the gas-phase oxygen transfer Rh(acac) + N2O → RhO(acac) + N2 (acac: acetylacetonate) was studied in ωB97X-D3(BJ) (remark: a ground state's spin is unsure), where its activation entropy at 298 K and 1 bar (from separated reactants, triplet path) equals -156.2 J/(mol K) and its zero-point contribution to the activation enthalpy (from separated reactants, triplet path) equals 0.9 kJ/mol.
Within harmonic transition-state theory on rev-vdW-DF2, the reaction HCl* → Cl* + H* on Mo(110) precovered with 5.3 Cl per nm² (1.12 nm² cell) (remark: this method missed its lab check on clean surfaces' barriers; the layer rearranges into a higher form than its reference, and a lower one may exist; the saddle is mainly another motion than the bond's breaking) is found to have a log10 of the backward rate constant in s⁻¹ (300 °C, per site at unit coverages) of -4.0.
Within r2SCAN, H at the Σ5 (210)[001] symmetric tilt grain boundary of Ir (fcc) (interstitially segregated, 3.03 solute atoms per square nanometre) is found to have a shortest H-Ir distance of 1.81 Å, a Bader charge of the H solute of -0.03 e and an expansion normal to the boundary, relative to the clean one of 0.04 Å.
layered hexagonal (held flat) Al0.75Sc0.25N with Ga on 16.7% of the cation sites (stress-free, one quasi-random Al28Sc12Ga8N48 cell) was studied in r²SCAN+rVV10, where its mean Bader charge of Al equals 2.51 e, its mean Bader charge of Ga equals 1.71 e, its mean Bader charge of Sc equals 1.88 e and its mean Bader charge of N equals -2.22 e.
one Ti atom on free-standing monolayer 1H-MoS2 with one S vacancy in the upper face was studied in RPBE on r²SCAN+rVV10 geometries (remark: the same calculation in r2SCAN+rVV10 missed its lab check; the top is a crossing of two electronic states), where its energy relative to the free atom (at the transition state for passing through) equals 0.13 eV and its energy relative to an adatom on the pristine sheet (at the transition state for passing through) equals 2.21 eV.
Within PBEsol on r²SCAN+rVV10 geometries, a free-standing (111) film of 5 cation layers cut from polar orthorhombic (Pca21) HfO2 (polar axis c, with 4 × (O replaced by NH) on each face per 45 Å² cell) (remark: not checked against measurements; includes the effect of the field from its faces' net charge) is found to have an excess energy per surface area (mean of both faces, relative to the crystal and free NH3 and H2O at 0 K) of 2.890 J/m², an energy relative to the bulk monoclinic (P21/c) phase and free NH3 and H2O at 0 K of 870.1 meV per cation and an energy change from the bare film (per O replaced by NH, taking up NH3 and giving off H2O, negative if favorable) of 1.029 eV.
a N₂_i molecule in a-In-Ga-Zn-O at an In:Ga:Zn atomic ratio of 1:3:2 (q = 0, N₂ molecule with no N–metal bonds) was studied in r2SCAN (remark: a learned potential made the glass), where its N-N bond length equals 1.094 Å, its highest harmonic wavenumber of the defect's atoms, with the host held equals 2395 cm-1 and its mean Bader charge of that N equals -0.04 e.
Within PBEsol + Boltzmann transport with a constant mean free path, scandium rhodium germanide (Sc₄Rh₇Ge₆) [#229] (after r2SCAN structural relaxation) (remark: not checked against measurements) is found to have a transverse orbital magnetoresistance Δρ/ρ (averaged over three axes, with field times mean free path at 100 T nm) of 2.6 %, a transverse orbital magnetoresistance Δρ/ρ (averaged over three axes, with field times mean free path at 1000 T nm) of 55 %, a longitudinal orbital magnetoresistance Δρ/ρ (averaged over three axes, with field times mean free path at 100 T nm) of 1.4 % and a longitudinal orbital magnetoresistance Δρ/ρ (averaged over three axes, with field times mean free path at 1000 T nm) of 19 %.
Within PBE0-D3(BJ)//ωB97X-D3(BJ), the gas-phase dissociative ionization e⁻ + Ti(NMe2)(OH)2 → Ti(NMe2)(OH) + OH⁺ + 2 e⁻ (remark: not checked against measurements) is found to have a thermochemical threshold energy at 0 K of 18.10 eV.
Within transition-state theory on RPBE with PBEsol's prefactor, an Cu adatom at a close-packed step on Cu(100) with Co at alternate step-edge sites (remark: the same calculation in r2SCAN+rVV10 missed its lab check on barriers; the added element's arrangement is assumed; the prefactor is assumed, and may be tenfold off) is found to have a rate per path of descending the step by exchange (25 °C) of 22000 s⁻¹, a rate per path of descending the step by exchange (100 °C) of 1e+06 s⁻¹, a rate per path of descending the step by exchange (250 °C) of 7.7e+07 s⁻¹ and a rate per path of descending the step by exchange (400 °C) of 8.5e+08 s⁻¹.
Interstitial N in monoclinic ZrO2 [P21/c] (in its lowest form at each charge) was studied in HSE06 (remark: not checked against measurements), where its relaxation volume (charge +2, Fermi level at the valence band top) equals 5.2 Å³ and its relaxation volume (charge +2, Fermi level at the conduction band bottom) equals 4.1 Å³.
the tetragonal (P42/nmc) phase of ZrO₂ with cation-site Ta on 3.12% of cation sites and anion-site N on 1.56% of anion sites (fully relaxed Zr₃₁TaO₆₃N supercell, one special quasi-random structure) was studied in HSE06 on r²SCAN+rVV10 geometries (remark: not checked against measurements), where its calculated band gap (counting any defect levels) equals 5.10 eV.
The etch step (*O)3Si(CH3) + HF(g) + NH3(g) → (*O)3SiF + CH4(g) + NH3(g) (HF replacing CH3, with NH3 as the proton's relay) on amorphous SiO₂ with a surface Si-CH₃ density of 4.1 nm⁻² (Si site with initial Si-O bond lengths of 1.62, 1.64 and 1.67 Å and Si-C of 1.85 Å, cleavage of the 1.85 Å bond, 1.45 nm² surface cell) was studied in HSE06-D3(BJ)//r²SCAN+rVV10 with a ωB97M-V cluster correction (remark: r2SCAN+rVV10 missed its lab check on barriers; a lower path may exist; may include the release of crowding strain; one patch of a glass that a learned potential made; one site of one small amorphous model), where its activation barrier (from the adsorbed state) equals 2.31 eV, its transition-state energy (relative to the separated reactants) equals 1.29 eV and its reverse barrier (from the adsorbed products) equals 3.37 eV.
intermetallic SrIrIn₂ [#63] (geometry optimized at the r²SCAN level, axis convention a < c < b) was studied in PBEsol + Boltzmann transport with a constant mean free path (remark: not checked against measurements), where its transverse orbital magnetoresistance Δρ/ρ (averaged over three axes, with field times mean free path at 100 T nm) equals 2.5 %, its transverse orbital magnetoresistance Δρ/ρ (averaged over three axes, with field times mean free path at 1000 T nm) equals 56 %, its longitudinal orbital magnetoresistance Δρ/ρ (averaged over three axes, with field times mean free path at 100 T nm) equals 0.87 % and its longitudinal orbital magnetoresistance Δρ/ρ (averaged over three axes, with field times mean free path at 1000 T nm) equals 17 %.
the reaction BBB* → B2* + B* on Al/Sc-terminated Al3Sc(111) was studied in r²SCAN+rVV10//rev-vdW-DF2 (remark: not checked against measurements; the surface itself rearranges; an adsorbed atom has sunk below the surface), where its reaction energy (each species adsorbed separately) equals -0.78 eV.
the electron-impact fragmentation of SeS₂ gas into the cation SeS⁺ and the atomic anion S⁻ was studied in r²SCAN-D4//ωB97X-D3(BJ) (remark: not checked against measurements), where its thermochemical threshold energy at 0 K equals 9.67 eV.
Interstitial O next to interstitial O in β-Si3N4 [P63/m] (in its lowest form at each charge) was studied in DD-r²SCAN (remark: not checked against measurements), where its transition level above valence band (-1/-2) equals 3.15 eV, its pressure coefficient of the transition level's height above the valence band (-1/-2) equals -1 meV/GPa and its pressure coefficient of the transition level's depth below the conduction band (-1/-2) equals 15 meV/GPa.
the gas-phase reaction SiHF3 → SiF3 + H was studied in RPBE//PBE0-D3(BJ) (remark: not checked against measurements), where its reaction enthalpy at 298 K equals 379.5 kJ/mol.
Within r²SCAN+rVV10, butanethiol adsorbed on F/TiN(111) (1 ML, adsorbed at the next-layer N sites) (surface cell area 0.93 nm²) is found to have a change in the cell's dipole moment on adsorption (positive if its positive end points outward) of -0.10 e Å, a change in work function on adsorption of 0.20 eV, a zero-point correction to the adsorption energy of 0.02 eV and a harmonic entropy of adsorption (250 °C, 1 bar) of -164 J/(mol K).
Within r²SCAN + dilute-defect thermodynamics, NiSi [Pnma] (0.2 at.% excess Si) (remark: this method missed its lab check on diffusion in compounds) is found to have an effective activation energy at 300 °C of diffusion by the Si vacancy, formation plus migration (along c) of 4.13 eV, an effective activation energy at 300 °C of diffusion by the Ni interstitial, formation plus migration (along c) of 4.60 eV and an effective activation energy at 300 °C of diffusion by the Si interstitial, formation plus migration (along c) of 2.83 eV.
an isolated pair of neutral Ca and Ti atoms (lowest electronic state found, relative to the separate atoms) was studied in scalar-relativistic MP2 (remark: not checked against measurements; less sure, as one determinant describes the pair poorly), where its interaction energy (2 Å apart) equals 2.777 eV and its interaction energy (2.2 Å apart) equals 2.192 eV.
Al(CH3CH(CH2)CH3)2Cl adsorbed on Al/Co-terminated CoAl(110) was studied in r²SCAN+rVV10//rev-vdW-DF2 (remark: the same calculation in rev-vdW-DF2 missed its lab check on binding energies; some starts fell apart, so it may be short-lived; the slab's lower magnetic state isn't used), where its harmonic free energy of adsorption at 10 Pa (200 °C) equals -0.91 eV, its harmonic free energy of adsorption at 10 Pa (300 °C) equals -0.61 eV and its harmonic free energy of adsorption at 10 Pa (400 °C) equals -0.31 eV.
the reaction Ru(chd)(CO)2* → Ru(CO)2* + chd* on Ru/Si-terminated CsCl-type RuSi(110) (chd: 1,3-cyclohexadiene) was studied in RPBE//rev-vdW-DF2 (remark: this method puts whole depositions too far uphill), where its reaction energy (each species adsorbed separately) equals 0.23 eV.
An aluminum-on-arsenic substitution in alpha-arsenic telluride (at the 4i position with 6 Te nearest neighbours at 2.88 Å on average) was studied in r²SCAN+rVV10, where its distance from the Al atom to its nearest neighbour, Te (charge 0) equals 2.73 Å and its displacement of the Al atom from the lattice site (charge 0) equals 0.06 Å.
Within HSE06 ΔSCF on r²SCAN geometries, a defect pair of interstitial carbon and interstitial carbon in 4H-silicon carbide (4H polytype, charge +2, on the C site with 4 Si at 1.88 to 1.90 Å and the C site with 4 Si at 1.89 Å, atom: Si with 5 C at 1.79 to 1.98 Å and 2 Si at 2.63 Å, 1.8 Å from the defect) (remark: such values missed their lab check; the frozen core may make Si's shifts 10 to 20% too large) is found to have a core-level Si 2p binding-energy shift (relative to the same site in the perfect crystal) of 1.40 eV and a core-level Si 2p binding-energy shift (relative to the mean over Si's sites in the perfect crystal) of 1.42 eV.
An O atom (neighbours In at 2.11 Å (which has 5 O), In at 2.14 Å (5 O), In at 2.14 Å (5 O); 2.38 Å from the defect) at an O vacancy (charge +1; the missing O was bonded to 3 In and 1 Zn; nearest metals Zn at 1.8 Å, In at 2.1 Å, In at 2.2 Å, In at 2.8 Å and Zn at 3.0 Å) in a-InGaZnO (In:Ga:Zn = 5:1:3) was studied in LAK on r²SCAN geometries (remark: not checked against measurements; a learned potential made the glass; it may ionize in a larger cell; this form is never the stable one in HSE06), where its isotropic ¹⁷O hyperfine coupling equals -65.1 MHz, its principal ¹⁷O hyperfine value (smallest in size) equals -58.9 MHz, its principal ¹⁷O hyperfine value (middle in size) equals -58.9 MHz and its principal ¹⁷O hyperfine value (largest in size) equals -77.5 MHz.
intermetallic NbAu₂ [#191] (after r2SCAN structural relaxation) was studied in r²SCAN + spin-orbit coupling + Boltzmann transport with a constant relaxation time (remark: the same calculation in r2SCAN missed its lab check on Hall coefficients for a constant mean free path; the lattice has imaginary phonons at 295 K in one or more functionals; a component's sign depends on the scattering that is assumed; so anisotropic that a polycrystal's value can lie far from the mean), where its ordinary weak-field Hall coefficient at 295 K (negative if electron-like) (field along a) equals 0.230 ×10⁻¹⁰ m³/C, its ordinary weak-field Hall coefficient at 295 K (negative if electron-like) (field along c) equals 14.6 ×10⁻¹⁰ m³/C and its ordinary weak-field Hall coefficient at 295 K (negative if electron-like) (averaged over directions) equals 5.02 ×10⁻¹⁰ m³/C.
Within LDA, a (111)-oriented SrTiO₃/SrHfO₃ perovskite superlattice (1/3 cation-layer stacking, stress-free, P21/c symmetry, apc ≤ bpc ≤ cpc) (remark: the same calculation in r2SCAN+rVV10 missed its lab check; omits the quantum motion that keeps real SrTiO3 non-polar) is found to have a soft-mode frequency along a of 131 cm-1, a soft-mode frequency along b of 184 cm-1, a soft-mode frequency along c of 184 cm-1, a soft-mode share of the ionic permittivity along a of 0.18, a soft-mode share of the ionic permittivity along b of 0.14 and a soft-mode share of the ionic permittivity along c of 0.14.
Within ωB97M-V//ωB97X-D3(BJ), the gas-phase dissociative ionization e⁻ + VF5 → VF4 + F⁺ + 2 e⁻ (remark: not checked against measurements; a structure keeps a stray imaginary mode) is found to have a thermochemical threshold energy at 0 K of 19.82 eV.
The reaction Cl* + H* → HCl(g) (recombinative desorption) at the two atoms of one dimer (Ge-Cl and Ge-H) on Si(001) 2×1 surface with the first layer replaced by Ge, without co-adsorbates (2.36 nm² supercell) was studied in r²SCAN+rVV10, where its zero-point correction to the activation barrier equals -0.08 eV and its zero-point correction to the reaction energy (to the separated products) equals -0.06 eV.
Within r²SCAN+rVV10, a lone W atom on a free-standing graphene membrane with a divacancy, 4 of its perimeter carbon atoms being replaced by N (remark: this method missed its lab check) is found to have a binding energy (at its deepest site, against the free atom, positive if bound) of 7.61 eV, an energy relative to the free atom (at the transition state for passing through) of -7.20 eV, an energy relative to bulk W (at its deepest site) of 0.75 eV, an energy relative to bulk W (at the transition state for passing through) of 1.16 eV, an energy relative to an adatom on the pristine sheet (at its deepest site) of -7.02 eV and an energy relative to an adatom on the pristine sheet (at the transition state for passing through) of -6.61 eV.
Within harmonic transition-state theory on RPBE//rev-vdW-DF2, the reaction SiH2F* → SiHF* + H* on Si-terminated CoSi2(111) is found to have a log10 of the forward rate constant in s⁻¹ (200 °C) of 10.9, a log10 of the forward rate constant in s⁻¹ (300 °C) of 11.1, a log10 of the forward rate constant in s⁻¹ (400 °C) of 11.3 and a log10 of the backward rate constant in s⁻¹ (300 °C, per site at unit coverages) of 7.9.